According to r2SCAN+rVV10, Tl2CrS3 (C2/c) has a dNN(Cr–S) of 2.19 Å and a dNN(Tl–S) of 3.04 Å.
According to r²SCAN, MnMo2S4 (C2/m) has a dNN(Mo–S) of 2.37 Å and a dNN(Mn–S) of 2.52 Å.
According to r2SCAN+U, orthorhombic lanthanum chromium americium oxide (LaCr₂AmO₆) (Pmc2₁) has a dNN(Cr–O) of 1.96 Å, a dNN(Am–O) of 2.36 Å and a dNN(La–O) of 2.41 Å.
According to r²SCAN, monoclinic yttrium copper silicide (Y₃Cu₂Si₄) (C2/m) has a dNN(Cu–Si) of 2.27 Å, a dNN(Y–Cu) of 3.01 Å and a dNN(Y–Si) of 3.03 Å.